{"formula": "Zn2Be2TeS3", "sg": "Pm", "xc": "r2SCAN meta-GGA", "volume per atom [A^3/atom]": 19}
{"formula": "SnCuY3S7", "sg": "P63", "xc": "GGA-PBEsol", "remark": "without LO-TO splitting", "highest phonon wavenumber at q = 0 (without LO–TO splitting) [cm⁻¹]": 387}
{"formula": "Sr3AlIn2", "sg": "P4/mmm", "xc": "HSE06 hybrid DFT", "remark": "doubtful", "D(E) averaged from about 0.2 eV below to about 0.2 eV above EF [states/eV per atom]": 0.464}
{"formula": "MgZnO2", "sg": "P-4m2", "xc": "GW (G₀W₀@r2SCAN)", "calculated band gap [eV]": 4.1, "measured": "Mg0.5Zn0.5O (alloy): band gap 4.5 eV (film, metastable solid solution)"}
{"formula": "BiRuTa", "sg": "F-43m", "case": "on the lattice of TaRuSb", "xc": "HSE03", "calculated lowest direct bandgap [eV]": 1.827}
{"formula": "Be6S5O", "sg": "P31m", "case": "+1.6% biaxial strain in the (0001) plane", "xc": "r2SCAN+D3(BJ)", "remark": "without LO-TO splitting", "highest phonon wavenumber at q = 0 (without LO–TO splitting) [cm⁻¹]": 671}
{"formula": "HfTi5W2Zn4", "sg": "I4/mmm", "xc": "PET-OMat-S (machine-learned potential)", "compression modulus [GPa]": 125}
{"formula": "NaGeCl3", "sg": "R3c", "case": "+1.5% biaxial strain in the (0001) plane", "xc": "r2SCAN meta-GGA", "remark": "without LO-TO splitting", "highest phonon wavenumber at q = 0 (without LO–TO splitting) [cm⁻¹]": 310}